First-principles data

| Formula | Symmetry | System | Method | Remark | Result | experiment |
|---|---|---|---|---|---|---|
| LiCu2VSe4 | No. 111 | - | HSE06 | - | density ρ 4.207 g/cc; nearest-neighbor distance averaged over all atoms 2.363 angstrom; unit cell dimension a 5.627 angstrom; c-axis lattice parameter 6.243 angstrom; mean Li-site bond distance (CN = 4) 2.559 angstrom | - |
| NiRhAl2 | P3m1 | - | r²SCAN | - | density ρ 6.614 g/cc; nearest-neighbor distance averaged over all atoms 2.445 angstrom; unit cell dimension a 2.779 angstrom; c-axis lattice parameter 8.091 angstrom; mean Rh-site bond distance (CN = 12) 2.671 angstrom | - |
| MgZn3Si4As8 | P1 | - | r²SCAN | - | density ρ 4.399 g/cc; nearest-neighbor distance averaged over all atoms 2.384 angstrom; unit cell dimension a 6.503 angstrom; b-axis length 6.778 angstrom; c-axis lattice parameter 7.984 angstrom; mean interatomic distance between magnesium and its 4 nearest neighbouring atoms 2.571 angstrom | - |
| MoGe | P4/nmm | - | r²SCAN | - | density ρ 9.253 g/cc; nearest-neighbor distance averaged over all atoms 2.633 angstrom; unit cell dimension a 3.270 angstrom; c-axis lattice parameter 5.658 angstrom; mean Ge-site bond distance (CN = 14) 2.885 angstrom | - |
| BeMn4Se2Te3 | No. 8 | - | HSE06 | not the ground state | density ρ 4.577 g/cc; nearest-neighbor distance averaged over all atoms 2.527 angstrom; unit cell dimension a 22.29 angstrom; b-axis length 4.263 angstrom; c-axis lattice parameter 6.103 angstrom; interaxial angle β in the conventional cell 105.7 degrees | - |
| TiPtSi | No. 216 | +0.5% biaxial strain in the (001) plane | r²SCAN | - | density ρ 8.862 g/cc; nearest-neighbor distance averaged over all atoms 2.546 angstrom; minimum first-shell distance around Pt 2.546 angstrom; maximum distance from Pt to its first-shell neighbors 2.546 angstrom; strain component in the direction normal to (001) -0.573 % | - |
| LiCdGaTe3 | No. 8 | - | PBEsol | - | density ρ 5.147 g/cc; nearest-neighbor distance averaged over all atoms 2.649 angstrom; unit cell dimension a 14.68 angstrom; b-axis length 4.383 angstrom; c-axis lattice parameter 6.355 angstrom; interaxial angle β in the conventional cell 115.5 degrees | - |
| Cu2SiSe2Te | No. 44 | - | r²SCAN | - | density ρ 5.444 g/cc; nearest-neighbor distance averaged over all atoms 2.369 angstrom; unit cell dimension a 4.007 angstrom; b-axis length 11.74 angstrom; c-axis lattice parameter 5.716 angstrom; mean Si-site bond distance (CN = 4) 2.438 angstrom | - |
| BaSrSbCl | No. 160 | - | r²SCAN | - | density ρ 4.220 g/cc; nearest-neighbor distance averaged over all atoms 3.322 angstrom; unit cell dimension a 4.885 angstrom; c-axis lattice parameter 21.83 angstrom; mean Sb-site bond distance (CN = 6) 3.325 angstrom | - |
| Ba3SrHf2Se4S4 | No. 1 | - | r²SCAN | - | density ρ 4.788 g/cc; nearest-neighbor distance averaged over all atoms 2.610 angstrom; unit cell dimension a 6.853 angstrom; b-axis length 6.902 angstrom; c-axis lattice parameter 10.16 angstrom; mean S NN distance 2.374 angstrom | - |
| YNaS2 | P2/m | - | r²SCAN | - | density ρ 3.041 g/cc; nearest-neighbor distance averaged over all atoms 2.740 angstrom; unit cell dimension a 6.923 angstrom; b-axis length 3.964 angstrom; c-axis lattice parameter 7.171 angstrom; interaxial angle β in the conventional cell 102.4 degrees | - |
| Tl2MnSnS4 | I-42m | - | r²SCAN | - | density ρ 5.790 g/cc; nearest-neighbor distance averaged over all atoms 2.638 angstrom; unit cell dimension a 7.892 angstrom; c-axis lattice parameter 6.545 angstrom; mean S-site bond distance (CN = 2) 2.443 angstrom | - |
| ErVO4 | I41/a | - | PBEsol | - | density ρ 6.822 g/cc; nearest-neighbor distance averaged over all atoms 1.825 angstrom; unit cell dimension a 4.992 angstrom; c-axis lattice parameter 11.02 angstrom; mean Er-site bond distance (CN = 8) 2.334 angstrom | a = 5.003, c = 11.143 Å (scheelite, high-pressure form) |
| Ba6TiO8 | No. 225 | - | r²SCAN | - | density ρ 5.494 g/cc; nearest-neighbor distance averaged over all atoms 2.381 angstrom; unit cell dimension a 10.65 angstrom; mean Ti-site bond distance (CN = 6) 2.058 angstrom | - |
| BaMgAg2Si | No. 119 | - | r²SCAN | - | density ρ 5.658 g/cc; nearest-neighbor distance averaged over all atoms 2.850 angstrom; unit cell dimension a 4.545 angstrom; c-axis lattice parameter 11.52 angstrom; mean Si-site bond distance (CN = 4) 2.680 angstrom | - |
| NbWAl | No. 42 | - | r²SCAN | - | density ρ 10.19 g/cc; nearest-neighbor distance averaged over all atoms 2.734 angstrom; unit cell dimension a 4.766 angstrom; b-axis length 14.28 angstrom; c-axis lattice parameter 8.726 angstrom; mean Nb-site bond distance (CN = 14) 2.970 angstrom | - |